Simulation summary

gas-phase reaction ZnH(hmds) → Zn + SiMe3(NHSiMe3), hmds: bis(trimethylsilyl)amido by ωB97M-V//PBE0-D3(BJ) (remark: not checked against measurements) → reaction enthalpy change, ΔH_rxn (298 K) 28.1 kJ/mol, ΔGr at 298 K and 1 bar -9 kJ/mol, ΔGr at 500 K and 1 bar -35 kJ/mol, ΔGr at 700 K and 1 bar -61 kJ/mol
gas-phase reaction SnMe3(NMe2) → SnHMe3 + MeN=CH2 by PBE0-D3(BJ) (remark: not checked against measurements) → reaction enthalpy change, ΔH_rxn (298 K) 98.7 kJ/mol, ΔS(298 K, 1 bar) for the reaction 157 J/(mol K)
vapor-phase ligand metathesis of NbF5 with Al(CH3)2Cl giving NbClF4 and Al(CH3)2F by PW6B95-D3(BJ)//ωB97X-D3(BJ) (remark: not checked against measurements) → enthalpy change from reactants to products at 298 K 2.1 kJ/mol
the gas-phase reaction Ru(dmbd)(CO)3 → Ru(dmbd)(CO)2 + CO, dmbd: 2,3-dimethylbutadiene by r2SCAN-D4//PBE0-D3(BJ) (remark: the same calculation in ωB97M-V missed its lab check) → molar enthalpy of reaction at 298 K 186.3 kJ/mol